First-principles data

PBE0-D3(BJ) gives the gas-phase reaction ZrCl3 → ZrCl2 + Cl a d_reactant(Zr-Cl), leaving ligand of 2.327 Å, a cumulative Wiberg-Mayer bond order of the leaving ligand to the remaining fragment of 1.03, a relaxed bond stiffness (inverse compliance) of the bond being cleaved of 235 N/m, a Bader fragment charge of the leaving ligand before dissociation of -0.64 e and a ΔE_elec for dissociation into unrelaxed fragments of 518 kJ mol⁻¹. PBEsol (partly with r²SCAN force constants) + T-matrix and Boltzmann transport gives Cu on Ga's site in zinc-blende GaP [F-43m] (charge -2, no free-carrier scattering, 1e20 defects/cm³) (remark: the same calculation in r2SCAN missed its lab check on dopants that give free carriers; the change in the bonds probably reaches beyond the atoms calculated) a lattice thermal conductivity at room temperature with defect scattering from the mass difference only of 95.5 W/m·K. r²SCAN on r²SCAN+rVV10 geometries predicts that a surface O atom (bonded to Hf, and to Hf of the adsorbate; 0.3 Å above the adsorbate-free surface's top heavy atom) beside the adsorbed product of the step O-H* + O-Hf(NMe2)3* → (O)2Hf(NMe2)2* + HNMe2 (earlier: Hf(NMe2)4 binds at O-H and loses NMe2 as HNMe2) on hydroxylated (-111) face of monoclinic-phase HfO2 bearing 2.3 terminal and 2.3 bridging OH groups per square nanometer (surface concentration Γ = 0.76 nm⁻²) (remark: the product may have lower forms) has a ground-state Bader charge of O of -1.22 e and a Bader atomic charge q(O) in the core-hole final state, hole charge counted of -0.73 e. HSE06 on r²SCAN geometries predicts that an O atom (bonded to 3 In at 2.06 to 2.13 Å) in InGaZnO4 with an amorphous structure (undefected host, quenched structure no. 4) (remark: such values missed their lab check; a learned potential made the glass) has a ¹⁷O NMR quadrupolar coupling parameter C_Q of 5.07 MHz. a collision-limit estimate on r²SCAN-D4//PBE0-D3(BJ) gives the gas-phase reaction Fe(CO)4(N2) → Fe(CO)3(N2) + CO (remark: not checked against measurements; a ground state's spin is unsure) a log10 of the upper-bound first-order rate constant (s⁻¹) in the high-pressure limit at 200 °C of 3.4, a log10 of the upper-bound first-order rate constant (s⁻¹) in the high-pressure limit at 300 °C of 6.3 and a log10 of the upper-bound first-order rate constant (s⁻¹) in the high-pressure limit at 400 °C of 8.2. LAK predicts that single missing O atom in a stack of amorphous HfO2 between two W(110) electrodes (site in the amorphous HfO2 film with 3 Hf bonds, 7.4 Å from the electrode's outermost plane at interface 1, 8.8×10¹³ cm⁻²) (remark: one site in one model; only metastable here; includes a wider rearrangement of the stack; a lone defect's would differ; not checked against measurements) has an E^f at E_F of the metal electrode, vs. O2 molecules of 5.91 eV, a ΔE(O at this site → O interstitial inside the metal electrode), negative if downhill of 6.57 eV and a segregation energy of this site's O to the nearer interface (negative = segregation favored) of 1.61 eV. scalar-relativistic CCSD(T) gives the isolated neutral Be–I diatomic system (zero of energy at infinitely separated atoms, lowest electronic state obtained) (remark: not checked against measurements) a pair potential V(r) at r = 1.6 Å of 2.037 eV, a pair potential V(r) at r = 1.8 Å of -1.081 eV and a pair potential V(r) at r = 2 Å of -2.254 eV. PBEsol + a Boltzmann size-effect model predicts that LuCd2 [P6/mmm, no. 191] (monocrystalline with (0001) top facet, current flow along [11-20], zero surface specularity) (remark: not checked against measurements; its bulk resistivity comes from a calculation that missed its lab check; the phonons aren't converged; the lattice has imaginary phonons at 295 K in one or more functionals) has a 295 K resistivity of a square nanowire, 5 nm × 5 nm cross-section of 38.3 uOhm cm, a 295 K resistivity of a square nanowire, 10 nm × 10 nm cross-section of 28.1 uOhm cm and a 295 K resistivity of a square nanowire, 20 nm × 20 nm cross-section of 22.9 uOhm cm. CCSD(T)//ωB97X-D3(BJ) predicts that the OH⁺ + Sn(OH)3 + 2e⁻ fragmentation channel of gas-phase Sn(OH)4 under electron impact (remark: not checked against measurements) has a thermochemical onset at 0 K of 16.81 eV. transition-state theory on HSE06-D3(BJ)//r²SCAN+rVV10 predicts that the reaction O-H* + Hf(NEtMe)4 → O-Hf(NEtMe)3* + HNEtMe (Hf(NEtMe)4 = tetrakis(ethylmethylamido)hafnium) on β-Si3N4(0001) surface terminated with 6.0 OH nm⁻² and 6.0 NH nm⁻² (at a gas pressure of 10 Pa, in a 1.50 nm² simulation cell) (remark: r2SCAN+rVV10 missed its lab check on sticking probabilities; an upper limit; no saddle was found; the slab has a lower form) has a log10 of the reaction probability per surface collision at 250 °C of 0.0. HISS gives V_O defect in amorphous In-Ga-Zn oxide, In/Ga/Zn = 4/2/3 (E_F = E_CBM, μ = ½E(O2)) (remark: a learned potential made the glass; not checked against measurements; some of its traps are shallow in r2SCAN, and may ionise in a larger cell) a standard deviation of the defect formation energy across sites (q = 0) of 0.38 eV. rev-vdW-DF2 gives Si-terminated PtSi(011) slab (axes b < a < c) carrying adsorbed PtCl (remark: this method missed its lab check) a formation energy with Pt(s), HCl(g) and H2(g) as reference states of -0.68 eV.